| Crystal | System | Theory | Remark | Result |
|---|---|---|---|---|
| the reaction CH3OH* → CH3O* + H* on Al/Ru-terminated RuAl(110) | - | optB88-vdW//rev-vdW-DF2 | the same calculation in rev-vdW-DF2 missed its lab check | E_a from the adsorbed reactant 0.54 eV; E_TS relative to the gas-phase reactant -0.17 eV |
| dissociation of adsorbed HCOOH into adsorbed COOH and H on the Ru(0001) surface precovered with 1.9 MeCp ligands per nm² | surface cell area 1.59 nm² | RPBE//rev-vdW-DF2 | - | E_a from the adsorbed reactant 0.53 eV; reverse barrier referenced to the products adsorbed separately 1.17 eV |
| cyclo[CH(SiH)CHCHCHCH](ads) → Cp(ads) + SiH(ads) on C54-TiSi₂(131) with Si/Ti termination (a < b < c setting) | - | rev-vdW-DF2 | this method missed its lab check | E_a from the adsorbed reactant 0.10 eV |
| the reaction cyclo[CH2CH2CH2CH2CHCH]* → cyclo[CH2CH2CH2CHCHCH]* + H* on Ir(100) | - | RPBE//rev-vdW-DF2 | - | E_a from the adsorbed reactant 0.37 eV; E_TS relative to the gas-phase reactant 0.03 eV |
| dissociation of adsorbed CCO to adsorbed CO and C on the Mo(321) surface with atomic oxygen preadsorbed at a coverage of 18.9 nm⁻² | surface cell area 1.11 nm² | optB88-vdW//rev-vdW-DF2 | the same calculation in rev-vdW-DF2 missed its lab check on clean surfaces' barriers; the surface itself rearranges; the layer rearranges into a lower form than its reference; an adsorbed state may be short-lived; the layer has a lower arrangement that the search missed; counts from the reactant's rearranged layer; may include a further rebuilding of the surface | E_a from the adsorbed reactant 1.69 eV |
| AlHF₂(ads) → AlHF(ads) + F(ads) on Al-terminated NiAl(100) | - | RPBE//rev-vdW-DF2 | - | E_a from the adsorbed reactant 0.41 eV; E_TS relative to the gas-phase reactant -1.47 eV |
| reaction Rh(MeCp)(chd)* → Rh(cyclo[C(CH2)CHCHCHCH])(chd)* + H* on Rh(111) precovered with 10.2 H per nm² | 1.57 nm² cell, chd: 1,3-cyclohexadiene | optB88-vdW//rev-vdW-DF2 | the same calculation in rev-vdW-DF2 missed its lab check on clean surfaces' barriers | E_a from the adsorbed reactant 0.55 eV; transition-state energy relative to that on the clean surface, both referenced to the gas phase 0.19 eV |
| the reaction Si2H6* → 2 SiH3* on Si-terminated Mo3Si(110) precovered with 3.7 N(CH3)2 per nm² | 1.35 nm² cell | rev-vdW-DF2 | this method missed its lab check on clean surfaces' barriers; the layer rearranges into a higher form than its reference, and a lower one may exist; an adsorbate has partly split; an adsorbed state may be short-lived; the search may have missed a lower arrangement of the layer | E_a from the adsorbed reactant 0.26 eV |
| reaction Al(CH3CH(CH2)CH3)(iPr-amd)* → Al(iPr-amd)* + CH3CH(CH2)CH3* on Al/Cu-terminated θ-CuAl2(101) | iPr-amd: N,N'-diisopropylacetamidinate | rev-vdW-DF2 | this method missed its lab check | E_a from the adsorbed reactant 0.72 eV |
| hydrogen loss from adsorbed SiH₂C(CH₃)(NCH₃)₂ (SiH₂C(CH₃)(NCH₃)₂* → SiHC(CH₃)(NCH₃)₂* + H*) on the Ni/Si-terminated NiSi(010) slab with bulk axes b < a < c | - | optB88-vdW//rev-vdW-DF2 | the same calculation in rev-vdW-DF2 missed its lab check | E_a from the adsorbed reactant 0.48 eV |
| H-transfer step from adsorbed CH₃C(CH₂)(CH₃)NH₂ to the Pt(111) surface, CH₃C(CH₂)(CH₃)NH₂* → CH₃C(CH₂)₂NH₂* + H* | - | rev-vdW-DF2 | this method missed its lab check | E_a from the adsorbed reactant 0.68 eV |
| Al(CH₃)ClI* → Al(CH₃)I* + Cl* on η2-CuAl(001) (Al/Cu-terminated, axis convention b < c < a) | - | RPBE//rev-vdW-DF2 | - | E_a from the adsorbed reactant 0.41 eV; E_TS relative to the gas-phase reactant -0.86 eV |
| formation of Ta(CH₃OH)(CH₃O)(NH)* from Ta(CH₃O)₂(NH₂)* on the N-terminated (10-11) facet of ε-phase TaN | - | optB88-vdW//rev-vdW-DF2 | the same calculation in rev-vdW-DF2 missed its lab check | E_a from the adsorbed reactant 1.41 eV |
| Pt(CO)* → Pt* + CO* on the Si-terminated PtSi(011) surface (b < a < c setting) with 15.8 Si nm⁻² preadsorbed | surface cell area 1.58 nm² | r2SCAN+rVV10//rev-vdW-DF2 | the same calculation in rev-vdW-DF2 missed its lab check on clean surfaces' barriers; the surface itself rearranges; the search may have missed a lower arrangement of the layer | E_a from the adsorbed reactant 1.50 eV; reverse barrier referenced to the products adsorbed separately 1.00 eV |
| reaction Al(N(CH₃)₂)F* → AlF* + N(CH₃)₂* on Al-terminated D023-ZrAl₃(110) | - | optB88-vdW//rev-vdW-DF2 | the same calculation in rev-vdW-DF2 missed its lab check | E_a from the adsorbed reactant 0.89 eV |
| surface reaction SiH₃Cl* → SiH₃* + Cl* on silicon-terminated NiSi₂(111) precovered with 1.7 PF₃/nm² | surface cell area 1.15 nm² | rev-vdW-DF2 | this method missed its lab check on clean surfaces' barriers; only an estimate, as no saddle converged | E_a from the adsorbed reactant 0.43 eV; transition-state energy relative to that on the clean surface, both referenced to the gas phase -0.14 eV |
| O-transfer step from adsorbed CH₂CHCH₂O to the Ni(111) surface, CH₂CHCH₂O* → CH₂CHCH₂* + O* | - | RPBE//rev-vdW-DF2 | - | E_a from the adsorbed reactant 0.50 eV |
| reaction Hf(MeCp)(NH3)* → Hf(MeCp)(NH2)* + H* on Hf/N-terminated HfN(100) | - | optB88-vdW//rev-vdW-DF2 | the same calculation in rev-vdW-DF2 missed its lab check; the barrier may be too low, as DFT didn't follow the whole path | E_a from the adsorbed reactant 0.26 eV |
| bond scission in SiF₂I₂* yielding SiF₂I* + I* on hexagonal MoSi₂(10-11) terminated by Si atoms | - | optB88-vdW//rev-vdW-DF2 | the same calculation in rev-vdW-DF2 missed its lab check | E_a from the adsorbed reactant 0.42 eV; E_TS relative to the gas-phase reactant -0.25 eV |
| the reaction PF3* → PF2* + F* on Co/Si-terminated CoSi2(110) | - | r2SCAN+rVV10//rev-vdW-DF2 | the same calculation in rev-vdW-DF2 missed its lab check | E_a from the adsorbed reactant 0.93 eV; E_TS relative to the gas-phase reactant -0.86 eV |
| the reaction Nb(CH3)3Cl2* → Nb(CH2)(CH3)2Cl2* + H* on Si-terminated NbSi2(10-12) precovered with 9.8 H per nm² | 1.53 nm² cell | RPBE//rev-vdW-DF2 | the layer rearranges into a higher form than its reference, and a lower one may exist; the surface itself rearranges; the reactant is unbound in this method, so this means little | E_a from the adsorbed reactant 0.56 eV |
| the reaction H2* → 2 H* on Si-terminated tetragonal WSi2(112) precovered with 8.0 Cl per nm² | 1.24 nm² cell | r2SCAN+rVV10//rev-vdW-DF2 | the same calculation in rev-vdW-DF2 missed its lab check on clean surfaces' barriers; the surface itself rearranges; the layer has a lower arrangement that the search missed; may include a further rebuilding of the surface; the saddle is mainly another motion than the bond's breaking | E_a from the adsorbed reactant 0.63 eV |
| MoO₂Br₂(ads) → MoOBr₂(ads) + O(ads) on Si-terminated Mo₅Si₃(110) | - | r2SCAN+rVV10//rev-vdW-DF2 | the same calculation in rev-vdW-DF2 missed its lab check; it probably has a faster way to split | E_a from the adsorbed reactant 0.45 eV; E_TS relative to the gas-phase reactant -2.88 eV |
| the reaction Ru(cyclo[CH2CHCHCHCHCH])* → Ru* + cyclo[CH2CHCHCHCHCH]* on Ru/Si-terminated CsCl-type RuSi(110) precovered with 14.4 Si per nm² | 0.97 nm² cell | optB88-vdW//rev-vdW-DF2 | the same calculation in rev-vdW-DF2 missed its lab check on clean surfaces' barriers; only an estimate, as no saddle converged | E_a from the adsorbed reactant 2.21 eV; reverse barrier referenced to the products adsorbed separately 2.38 eV; transition-state energy relative to that on the clean surface, both referenced to the gas phase -0.59 eV |
| SiF₃N(CH₃)₂* → SiF₂N(CH₃)₂* + F* elementary reaction on Si-terminated ZrSi₂ ((021) facet, axes c < a < b) | - | RPBE//rev-vdW-DF2 | the reactant is unbound in this method, so this means little | E_a from the adsorbed reactant 0.69 eV |
| surface reaction SiH₄* → SiH₃* + H* on silicon-terminated TaSi₂(10-12) precovered with 7.9 CH₃O/nm² | surface cell area 1.53 nm² | RPBE//rev-vdW-DF2 | the surface itself rearranges; the layer rearranges into a lower form than its reference; an adsorbed state may be short-lived; it may split as it lands; the layer has a lower arrangement that the search missed; counts from the reactant's rearranged layer; the top may be too high, as its layer is in a higher form than the reactant's; the search may have missed a lower arrangement of the layer; may include a further rebuilding of the surface; the reactant is unbound in this method, so this means little | E_a from the adsorbed reactant 1.39 eV |
| dissociation step *cyclo[CH(SiH)CHCHCHCH] → *C5H5 + *SiH on HfSi(210) (Si-terminated, axes b < c < a) | - | optB88-vdW//rev-vdW-DF2 | the same calculation in rev-vdW-DF2 missed its lab check | E_a from the adsorbed reactant 0.53 eV |
| reaction TiO(CH3CH(CH3)O)3* → TiO(CH3CH(CH3)O)2* + CH3CH(CH3)O* on N/Ti-terminated TiN(100) | - | RPBE//rev-vdW-DF2 | - | E_a from the adsorbed reactant 1.35 eV |